| formula | space group | case | theory | remark | isotropic ¹³C hyperfine coupling a [MHz] | axial ¹³C hyperfine coupling b (A∥ = a + 2b) [MHz] | net spin on the atom (in its Voronoi cell) [electrons] |
|---|---|---|---|---|---|---|---|
| 4H-carborundum | - | Pt-on-Si substitution, 4H polytype, charge 0, spin 1, on the hexagonal site of Si, about Cs symmetry, nucleus: C with 4 Si at 1.88 to 1.89 Å, 4.76 Å from the atom with the most spin | PBEsol on HSE06 geometries | the ground state is unsure | 7.90 | 1.36 | 0.027 |
| C | Fd-3m | Cr on C's site, charge -1, spin 1/2, about D2d symmetry, nucleus: C with 4 C at 1.52 to 1.54 Å, 5.05 Å from the atom with the most spin, mean of 4 alike | HSE06 hybrid DFT | - | 1.21 | 0.14 | 0.001 |
| alpha-Al2O3 | R-3c | C on O's site next to Zr on Al's site, charge 0, spin 1/2, about C1 symmetry, nucleus: C with 3 Al at 1.92 to 2.01 Å and 1 Zr at 2.04 Å, part of the defect and with the most spin | DD-PBE0 on HSE06 geometries | - | 54.1 | 65.2 | 0.743 |